Computed values

* a-InGaZnO₄ model prepared by cooling at 270 K/ps, O atom (neighbours Ga at 1.87 Å (which has 4 O), In at 2.15 Å (4 O), In at 2.15 Å (5 O); 2.56 Å from the defect) at an O vacancy holding two H (charge 0; as two H on metals; the missing O was bonded to 2 In, 1 Ga and 1 Zn; nearest metals Ga at 1.8 Å, In at 2.2 Å, In at 2.3 Å, Zn at 2.3 Å and In at 3.6 Å): r2SCAN meta-GGA (remark: such values missed their lab check; a learned potential made the glass) C_Q (e²qQ/h) of ¹⁷O 6.80 MHz, electric field gradient asymmetry parameter 0.19